Computed values

Task: estimate the hybrid DFT (HSE06) result for Ta_i in α-aluminum(III) oxide (space group R-3c, No. 167) (charge +1, spin 1, about S6 symmetry, nucleus: O with 4 Al at 1.82 to 1.98 Å, 4.48 Å from the atom with the most spin, mean of 6 alike).
Answer: ¹⁷O principal hyperfine coupling constant (smallest in magnitude) -0.36 MHz, oxygen-17 hyperfine interaction tensor eigenvalue with the middle absolute value -0.37 MHz, ¹⁷O A-tensor eigenvalue of largest magnitude -0.85 MHz and core spin-polarisation contribution to A_iso(¹⁷O) 0.04 MHz

Task: estimate the ωB97M-V//r2SCAN+rVV10 result for the ligand transfer O* + PCl3 → O-PCl2* + Cl*, which hands Cl to a top Zr atom (originally bonded to 6 O) on clean m-ZrO2(-111) (periodic surface cell, 1.33 nm² in area) (remark: not checked against measurements; the ligand ends on another atom).
Answer: ΔE_rxn (separated reactants → product, most favourable site found) -3.21 eV

Q: What does r2SCAN+rVV10 give for the band of the Hf-Cl stretch of Cl bonded to Hf (2 modes per cell) at the reacting site after the step HfCl4 → HfCl3* + Cl* on adsorbate-free Ir(111) (computational cell 1.0 nm² in area) (remark: such values missed their lab check in r2SCAN+rVV10; the product may have lower forms)?
A: The harmonic frequency ω of the band's lowest-frequency mode is 360 cm⁻¹ and the harmonic wavenumber of the highest mode in the band is 364 cm⁻¹.

Q: What does DFT (r2SCAN) give for an In atom (bonded to 6 O; 3.81 Å from the defect) at two interstitial H from a split H2 (charge 0; as one H on metal and a hydroxyl; the metals nearest to either H are In at 1.8 Å, In at 2.6 Å, In at 2.6 Å, In at 2.6 Å and In at 2.7 Å) in amorphous mixed oxide of indium, gallium and zinc in the atomic proportions 4:1:1 (remark: not checked against measurements; a learned potential made the glass; with the core hole its sign may differ)?
A: The initial-state In 1s core-level binding energy shift relative to the In average in the defect-free film is -0.84 eV and the defect-induced initial-state shift in the In 1s binding energy of the same atom is -0.23 eV.

Task: estimate the CCSD(T) with measured sublimation enthalpies result for the reaction Pt(MeCp)(CH3)3(g) + 41/2 O3(g) → Pt(s) + 9 CO2(g) + 11/2 H2(g) + 41/2 O2(g) + 5/2 H2O(g).
Answer: change in enthalpy on reaction, ΔH, at 298 K -76.64 eV

Q: What does harmonic transition-state theory on rev-vdW-DF2 give for the reaction Rh(hfac)(CO)2* → Rh(CO)2* + hfac* on Rh(211) precovered with 5.6 CO per nm² (1.78 nm² cell, hfac: hexafluoroacetylacetonate) (remark: this method missed its lab check on clean surfaces' barriers; the barrier may be too high, as the path starts above the reactants' lowest state; DFT didn't follow the whole path; may be too fast, as any rise to the separated fragments isn't counted)?
A: The decadic logarithm of the forward rate coefficient in s⁻¹ at 200 °C is 0.8, the decadic logarithm of the forward rate coefficient in s⁻¹ at 300 °C is 3.0, the decadic logarithm of the forward rate coefficient in s⁻¹ at 400 °C is 4.6 and the log10 of the unblocked reaction probability per gas-surface encounter at 300 °C (no blocking by the layer) is 0.0.

Q: What does HSE06-D3//r2SCAN+rVV10 give for HCOOH adsorbed on a free monolayer of h-BN (coverage 0.74 per nm², intact) (remark: not checked against measurements)?
A: The adsorption energy (negative if bound) is -0.26 eV.

Q: What does DFT-PBEsol give for the band of the torsion of NH2 bonded to Mo (mixed with the skeletal bend at Mo bonded to two Cl, N and two O; wag of NH2 bonded to Mo; one mode per cell) at the reacting site after the step O-MoOCl3* + NH3 → O-MoOCl2(NH2)* + HCl (earlier: MoOCl4 binds at O-H and loses Cl as HCl) on OH-terminated α-cristobalite SiO2(101) with 4.9 single Si-OH groups per nm² (computational cell 1.6 nm² in area) (remark: not checked against measurements; the product may have lower forms; less sure, as it couples to atoms that were held)?
A: The integrated IR absorption intensity per cell, polarised along the surface normal is 27 km/mol.

Task: estimate the DFT (r2SCAN) result for an O atom (bonded to 1 In and 2 Ga; 2.68 Å from the defect) at an O vacancy holding two H (charge 0; as two H on metals; the missing O was bonded to 1 In and 2 Ga; nearest metals Ga at 2.0 Å, In at 2.1 Å, Ga at 2.5 Å, In at 3.0 Å and Ga at 3.4 Å) in amorphous In-Ga-Zn oxide (In:Ga:Zn = 2:3:1) (remark: such values missed their lab check; a learned potential made the glass).
Answer: oxygen-17 quadrupolar coupling C_Q 5.21 MHz and EFG asymmetry parameter η 0.19

Q: What does hybrid DFT (HSE06) give for interstitial H near the interfaces of ZrO2 over SiO2 on Si(001) (interface 2, first SiO2/ZrO2 contact, site 2.1 Å inside a-SiO2, coordinated by 1 O at q = +1, by 1 Zr at q = -1) (remark: one site in one model)?
A: The M_tot (spin) for charge state 0 is 1 Bohr magnetons, the intrinsic atomic orbital charge, H atom, q = 0 is 0.01 e and the maximum on-site spin moment from Hirshfeld partitioning, on H, charge state 0 is 0.78 Bohr magnetons.

Task: estimate the LAK on r2SCAN geometries result for an O atom (bonded to 2 Ga and 1 Zn; 1.95 Å from the defect) at an O vacancy holding two H (charge +2; as one H on metal and a hydroxyl; the missing O was bonded to 2 Ga and 1 Zn; nearest metals Ga at 1.8 Å, Ga at 1.9 Å, Zn at 2.6 Å, Zn at 3.2 Å and Ga at 3.4 Å) in amorphous mixed oxide of indium, gallium and zinc in the atomic proportions 1:3:6 (remark: such values missed their lab check; a learned potential made the glass).
Answer: oxygen-17 quadrupolar coupling C_Q 3.26 MHz

Q: What does harmonic transition-state theory on r2SCAN+rVV10//rev-vdW-DF2 give for Ru(10-15): BH2OC(CH3)(CHC(CH3)(O))* -> BHOC(CH3)(CHC(CH3)(O))* + H* (remark: the same calculation in rev-vdW-DF2 missed its lab check on barriers; a lower, chelated state may have been missed)?
A: The decadic logarithm of the forward rate coefficient in s⁻¹ at 200 °C is 12.9, the decadic logarithm of the forward rate coefficient in s⁻¹ at 300 °C is 13.0 and the decadic logarithm of the forward rate coefficient in s⁻¹ at 400 °C is 13.1.

Q: What does r2SCAN+rVV10 give for the reaction H(g) + SiH2Cl* → SiH2* + HCl(g) (abstraction by a radical) at a surface Si atom on 4H-polytype SiC(11-20) otherwise covered by H (H on an adjacent C, 1.07 nm² surface cell) (remark: the reference surface relaxed to a lower form)?
A: The zero-point energy correction to the adsorption energy before reaction is 0.01 eV and the zero-point energy correction to the reaction energy from the separated reactants to the separated products is 0.08 eV.

Q: What does DFT (r2SCAN) give for a Ga atom (neighbours O at 1.86, 1.92, 1.92, 1.94 and 2.03 Å; nearest metal Ga at 2.83 Å; 7.41 Å from the defect) at an O vacancy (charge +1; the missing O was bonded to 4 Ga; nearest metals Ga at 1.8 Å, Ga at 2.0 Å, Ga at 2.2 Å, Ga at 2.4 Å and Ga at 3.0 Å) in gallium zinc oxide (amorphous, 5 Ga per 1 Zn) (remark: a learned potential made the glass; this form is never the stable one in HSE06)?
A: The s-orbital spin population in the atom's PAW sphere is 0.004 electrons, the spin-up minus spin-down p occupancy of the atom's PAW sphere is 0.002 electrons and the n_d↑ − n_d↓ in the atom's PAW sphere is 0.001 electrons.

Task: estimate the PBE0-D3(BJ)//ωB97X-D3(BJ) result for the pre-reactive complex of (CH3)2NNH2 and Pt(acac)2 on the gas-phase protolysis path eliminating acacH to give Pt(CH3N(CH3)NH)(acac) (singlet; Hacac: acetylacetone (enol), acac: acetylacetonate) (remark: not checked against measurements).
Answer: H − H(separated reactants) at 298 K -28.7 kJ/mol

Task: estimate the r2SCAN+rVV10 on r2SCAN geometries result for one extra Sb atom in amorphous SiC:H containing 42% H (q = 0, average of the lowest-energy sites of the cells) (remark: not checked against measurements; the glass is a bond-switching model).
Answer: insertion energy relative to bulk Sb 1.63 eV and solution energy relative to a free Sb atom -1.16 eV

Q: What does BEEF-vdW on rescaled rev-vdW-DF2 geometries give for substitutional Ni on the Si site 0.5 Å below the Si/Ti-terminated C54-TiSi2(131) surface (lattice constants ordered a < b < c, nickel displaced from the site upon relaxation) (remark: the same calculation in rev-vdW-DF2 missed its lab check on pure metals; metastable, as a structure with a displaced host atom lies lower)?
A: The E_sub (Ni replacing Si, vs. solid Si and FM solid Ni) is 0.40 eV and the segregation energy E_seg with respect to the same type of site at a depth of 4.6 Å (negative if this site is favoured) is -0.73 eV.

Q: What does CCSD(T)//ωB97X-D3(BJ) give for the I⁻ + Fe(CO)3⁺ ion-pair channel of gas-phase FeI(CO)3 under electron impact (remark: not checked against measurements; some of this molecule's thresholds have a large triples correction; a ground state's spin is unsure)?
A: The 0 K thermochemical limit for the reaction is 6.77 eV.

Q: What does DFT (r2SCAN) give for Sb_Y in cubic yttrium sesquioxide (6-fold O-coordinated Y site, mean distance 2.28 Å, total magnetic moment 0 μB for q = 0 and 1 μB for q = -1, metastable configuration for q = -1) (remark: one charge is never the lowest (negative U))?
A: The ΔQ (0/-1) is 6.33 amu^½ Å and the maximum atomic displacement between charge states 0 and -1 is 0.51 angstrom.

Q: What does DFT-PBEsol give for the band of the skeletal bend at CH bonded to two C and Hf (mixed with the bend of CH bonded to two C and Hf; skeletal bend at Hf bonded to 10 C, Cl and O; the higher in wavenumber of 2 such; 4 modes per cell) at the reacting site after the step O-H* + HfCp2Cl2 → O-Hf(C5H5)2Cl* + HCl on OH-covered monoclinic HfO2(-111) (2.3 terminal OH nm⁻², 2.3 bridging OH nm⁻²) (computational cell 1.3 nm² in area) (remark: not checked against measurements; the product may have lower forms)?
A: The integrated IR absorption intensity per cell, polarised along the surface normal is 0.3 km/mol.

Task: estimate the DFT (r2SCAN) result for a free-standing (111) slab, 0.65 nm thick, of hafnium(III) nitride (space group Fm-3m, No. 225) (5 atomic layers, symmetric Hf termination) (remark: magnetic here, unlike the bulk, perhaps spuriously).
Answer: relaxed interlayer spacing d_1,2 (layers numbered from the top) 1.336 angstrom, relaxed interlayer spacing d_2,3 (layers numbered from the top) 1.274 angstrom and relaxed interlayer spacing d_3,4 (layers numbered from the top) 1.274 angstrom

Q: What does RPBE on r2SCAN geometries give for one impact of a neutral 25 eV Cl atom on clean (100) surface of silicon with buckled dimers in a p(2×2) arrangement (normal incidence, impact line 1.79 Å from a top Si atom and 0.84 Å from another Si atom 1.4 Å below the top, slab at 0 K) (remark: not checked against measurements; not converged with the k-mesh; one trajectory, not a mean; too near zero to tell its sign)?
A: The energy of the relaxed slab containing the Cl, plus the ejecta at rest, minus that of the untouched slab and the free projectile is -0.04 eV.

Q: What does LAK on r2SCAN geometries give for an O atom (bonded to 2 In and 1 Zn; 3.98 Å from the defect) at an O vacancy with one H 3.1 Å away (charge -1; as H on metal; the missing O was bonded to 3 In; the metals nearest to the vacant site are In at 1.5 Å, In at 2.1 Å, In at 2.4 Å, Zn at 2.4 Å and In at 3.6 Å) in indium zinc oxide (amorphous, 2 In per 1 Zn) (remark: such values missed their lab check; a learned potential made the glass; it may ionize in a larger cell; metals trap two of the electrons, and in HSE06 such forms are almost never as stable as charge +1; includes a lasting rearrangement of the glass)?
A: The oxygen-17 quadrupolar coupling C_Q is -3.55 MHz.

Task: estimate the LAK with a full core hole on r2SCAN geometries result for an O atom (neighbours In at 2.04 Å (which has 5 O), In at 2.07 Å (4 O), In at 2.25 Å (4 O); 3.54 Å from the defect) at an O vacancy (charge 0; the missing O was bonded to 2 In and 1 Ga; nearest metals In at 1.8 Å, In at 2.3 Å, Ga at 2.6 Å, Ga at 3.0 Å and Ga at 3.3 Å) in amorphous mixed oxide of indium, gallium and zinc in the atomic proportions 3:2:1 (broadening width 1 eV, energies corrected to reproduce the experimental peak in ZnO) (remark: not checked against measurements; a learned potential made the glass; it may ionize in a larger cell).
Answer: cross section at the 1st of 4 maxima in the O K-edge NEXAFS spectrum 0.72 Mb, O K-edge XAS intensity at the top of peak 2 of 4 (as a cross section) 0.78 Mb, O K-edge NEXAFS cross section at the 3rd of 4 maxima 0.39 Mb and oxygen K-edge X-ray absorption cross section at peak 4 of 4 0.42 Mb